Computed values

crystal  space group  case  method  result
CdZnTe$_2$ (cadmium zinc telluride)  P$\bar{4}$m2  -  r²SCAN+rVV10  energy above the hull (EAH) 12 meV atom⁻¹; atomization energy per atom 2.52 eV atom⁻¹; D$_{calc}$ 5.76 g/cm3; energy of formation including the spin-orbit interaction -0.505 eV atom⁻¹
D022 Al$_3$Nb (101) surface  I4/mmm  top layer a half layer of Al, then Al and Nb  r²SCAN  tensile surface stress τ averaged over in-plane directions 1.7 N/m